{"formula": "SiTiN2", "sg": "R-3m", "case": "(11-20) surface plane, thickness t = 5.6 Å", "xc": "DFT (PBEsol)", "calculated band-gap energy [eV]": 0.00}
{"formula": "MgSiN2", "sg": "P3m1", "case": "(11-20) surface plane, thickness t = 7.7 Å", "xc": "r2SCAN meta-GGA", "remark": "doubtful: it includes the strain energy of another functional's geometry", "surface formation energy [J/m^2]": 1.08}
{"formula": "InAlBN3", "sg": "Cm", "case": "neutral B-on-Al antisite (site 2 of 2), 36-atom cell, from the pure elements", "xc": "PET-OMat-S (machine-learned potential)", "defect formation energy [eV]": 1.25}
{"formula": "SnGeSe2", "sg": "Pmc21", "case": "sheet, 2 layers", "xc": "rVV10", "remark": "doubtful", "IP [eV]": 4.97}
{"formula": "Au4O3S3", "sg": "C2", "case": "(100) surface plane, thickness t = 12.9 Å", "xc": "DFT (PBEsol)", "electron affinity (EA) [eV]": 5.58}
{"formula": "PtAgMg", "sg": "Imma", "xc": "WC", "density of states within about 0.4 eV of the Fermi energy [states/eV per atom]": 0.405}
{"formula": "ordered In0.5Ga0.5P0.25As0.75", "sg": "R3m", "xc": "DFT (PBE)", "calculated ε(lowest unoccupied) − ε(highest occupied) [eV]": 0.000}
{"formula": "Ba2RuSnO6", "sg": "P4/mmm", "case": "antimony substitutional on tin (Sb_Sn), on 1 of 4 sublattice sites", "xc": "r2SCAN meta-GGA", "density of states within about 0.4 eV of the Fermi energy [states/eV per atom]": 0.181, "near-EF spin polarization [%]": -61.58}